Simulation summary

- ordered NaLiS₀.₅Se₀.₅ (space group No. 99): PET-OMat-S (machine-learned potential) (remark: without LO-TO splitting) highest phonon wavenumber at q = 0 (without LO–TO splitting) 413 cm^-1
- Rb₂LaYTe₄ (space group No. 10): HSE12s calculated E_g 2.1 eV
- K₂AlH₅ (space group No. 123): r2SCAN meta-GGA atomic volume 15 Å³/atom
- ordered In₁.₅Al₀.₅O₃ (space group No. 187), uniaxial strain ε = +1.6% along [11-20]: HSE06 hybrid DFT calculated minimum vertical band gap 3.219 eV, strain-induced change in total energy 1.470 meV/atom, stress along the uniaxial loading direction (positive for tension) 2.480 GPa
- CsLiMgTe2 (space group I-4m2): GGA-PBEsol orientationally averaged effective hole mass (harmonic average) 1.012 mₑ, Hill-averaged shear modulus G_H 12.56 GPa, VRH Young's modulus 31.05 GPa, elastic stiffness constant C11 43.46 GPa, elastic stiffness constant C12 8.27 GPa
- Li₂MgCdBiSb (space group No. 25), +3.6% shear, axes [001] and [100]: HSE06 hybrid DFT minimum optical phonon frequency ω_min at the Γ point (imaginary modes negative) 49.73 cm^-1
- V₅RuGe₂ (space group No. 115): GGA-PBEsol elastic stiffness constant C33 441.8 GPa, elastic stiffness constant C44 109.9 GPa, Poisson's ratio (Hill) 0.265, speed of sound (longitudinal, polycrystalline) 6.924 km/s, transverse acoustic velocity v_T in polycrystalline form 3.913 km/s, Debye characteristic temperature from elastic data 551.8 K
- In₃BP₃As (space group No. 38): r2SCAN meta-GGA crystallographic density D_x 4.819 g/cm3, average nearest-neighbour interatomic distance 2.283 Å, unit-cell edge length a 3.995 Å, unit-cell parameter b 7.931 Å, cell length c 11.38 Å, mean bond length between the B site and its 4 nearest neighbours 2.189 Å
- InAl2N3 (space group P3m1), +2.25% biaxial strain in the (10-10) plane: r2SCAN meta-GGA minimum optical phonon frequency ω_min at the Γ point (imaginary modes negative) 62.56 cm^-1
- NbCdGa₂ (space group No. 123), in the HfCdGa₂ lattice: HSE06 hybrid DFT calculated E_g 0.0 eV
- ordered Zn₀.₇₅Hg₀.₂₅Se (space group No. 8): r2SCAN meta-GGA formation enthalpy -0.7 eV per atom
- Ru2Si (space group Fm-3m), at 12 GPa: DFT-LDA (remark: without LO-TO splitting) highest phonon wavenumber at q = 0 (without LO–TO splitting) 445 cm^-1
- chalcopyrite MgSiP₂: GGA-PBEsol minimum optical phonon frequency ω_min at the Γ point (imaginary modes negative) 114.7 cm^-1, κ_l,avg (300 K) 17.89 W/mK, κ_lat ⊥ c at room temperature 18.52 W/mK, κ_ph ∥ c at room temperature 16.61 W/mK, Tr(κ_L)/3 at room temperature with zero isotopic mass variance 18.24 W/mK
- In₃PS₃ (space group No. 8), in the In₃AsS₃ lattice: r2SCAN meta-GGA average nearest-neighbour interatomic distance 2.474 Å, mean bond length between the P site and its 4 nearest neighbours 2.565 Å
- Ti2CSi (space group P63/mmc), +0.5% biaxial strain in the (0001) plane: HISS minimum optical phonon frequency ω_min at the Γ point (imaginary modes negative) 127.2 cm^-1
- MnPt₂ (space group No. 71): GGA-PBEsol (remark: not the ground state) bulk modulus 212 GPa
- TiV₂Cr (space group No. 123): MACE-MPA-0 (machine-learned potential) atomic volume 14 Å³/atom
- CsAlBiH (space group No. 156): HSE06 hybrid DFT (remark: doubtful) orientationally averaged effective hole mass (harmonic average) 0.143 mₑ
- In₂AlN₃ (space group No. 156), under biaxial strain of -3% in the (0001) plane: M06-HF calculated minimum vertical band gap 7.547 eV
- ordered MoAs₀.₂₅P₁.₇₅ (space group No. 156): PET-OMAD-S (machine-learned potential) atomic volume 16 Å³/atom
- ordered Mg₀.₂₅Cd₀.₇₅S₀.₇₅Se₀.₂₅ (space group No. 156): HSE06 hybrid DFT minimum optical phonon frequency ω_min at the Γ point (imaginary modes negative) 34.03 cm^-1
- PtPdTe4 (space group P-3m1): OFR2 (remark: doubtful: the average over energy may be far from the value at the Fermi level itself, and can even change the other way) average DOS within approximately ±0.2 eV of the Fermi level 0.452 states/eV per atom
- KIrSe₂ (space group No. 160): r2SCAN meta-GGA atomic volume 23 Å³/atom
- Au (space group No. 166): GGA-PBEsol average DOS within approximately ±0.2 eV of the Fermi level 0.292 states/eV per atom, free-carrier plasma energy averaged over all directions 8.667 eV, basal-plane Drude plasma energy ħω_p 8.694 eV, c-axis Drude plasma frequency 8.612 eV, product of resistivity and electron mean free path, averaged over directions 8.514 10⁻¹⁶ Ω m², basal-plane ρλ 8.295 10⁻¹⁶ Ω m²; vs experiment: Au (Fm-3m): plasma energy = 8.6 eV (Drude fit to optical data), plasma energy = 9.1 eV (Drude plasma energy); Au (phase not stated): plasma energy = 9.03 eV (Drude parameter)
- ZrIrGa₅ (space group No. 123): GGA-PBEsol resistivity ρ at 300 K 28 μΩ cm
- PtAgCu₃ (space group No. 8): HSE06 hybrid DFT calculated E_g 0.0 eV
- Ti₆W₃Ni₂Pd (space group No. 71): EAM (force field) Hill-averaged shear modulus G_H 50.09 GPa, VRH Young's modulus 136.5 GPa, highest zone-center phonon frequency of the computed cell 277.1 cm^-1, mixing enthalpy with respect to Fm-3m Ti₂WNi and Fm-3m Ti₂WPd 2.337 meV/atom, Poisson's ratio (Hill) 0.362, speed of sound (longitudinal, polycrystalline) 5.057 km/s
- SrCuPdGa₂ (space group No. 119): HSE06 hybrid DFT (remark: doubtful: it includes the strain energy of another functional's geometry) formation enthalpy -0.5 eV per atom
- TaCu₃ (space group No. 187): DFT-LDA (remark: doubtful: it includes the strain energy of another functional's geometry) formation enthalpy 0.2 eV per atom
- ordered SrCaMgAs₀.₅P₁.₅ (space group No. 8), +0.75% shear, axes [001] and [010]: HSE06 hybrid DFT calculated minimum vertical band gap 2.045 eV, strain-induced change in total energy 0.174 meV/atom, stress in shear 0.295 GPa
- Zn2GaNO2 (space group Cmc21): HSE06 hybrid DFT calculated minimum vertical band gap 2.607 eV
- cubic Nb₃Sn, uniaxial strain ε = +0.8% along [001]: r2SCAN meta-GGA crystallographic density D_x 8.845 g/cm3, average nearest-neighbour interatomic distance 2.702 Å, d_min(Nb–first shell) 2.586 Å, longest Nb bond length in the first coordination shell 3.284 Å, average transverse strain -0.399 %; vs experiment: unstrained Nb3Sn (Pm-3n): density = 8.92 g/cm³